PBEsol run on cluster of 3 Sb atoms on the bare RuO2(110) surface, lowest-energy non-flat-lying structure (remark: the slab's magnetism may be an artefact) finished: shortest Sb-Sb distance in the cluster = 2.73 Å, d_min to surface O = 2.11 Å, Bader charge transfer from the cluster to the support (positive when the cluster loses electrons) = 1.10 e, total Hirshfeld spin moment of the cluster = 0.0 μ_B, cluster adhesion energy referenced to the unrelaxed gas-phase cluster in its supported shape (positive means bound) = 3.20 eV